Crystal	Case	Theory	Sc-O WBO (bond to leaving group)	Intrinsic atomic orbital partial charge on the central scandium atom [e]	Partial charge on the leaving oxygen from intrinsic atomic orbital analysis [e]
fourth transition state in the aqueous cleavage of the Sc-O bond of ScF2(H2O)-OSc(OH)2(H2O) (a cluster model of Sc2O3) by H2O2 (keeping its O-O bond)	3 further explicit waters, etchant at 1 mol/L, a path on which the metal first binds the new group; at this point: Sc-O breaks	ωB97M-V/SMD//B3LYP-D4	0.07	1.46	-0.84